Calculated properties

trigonal MnCoNi2Si2 in P-3m1, #164
functional: DFT (r2SCAN)
total magnetic moment per atom: 0.00 μ_B/atom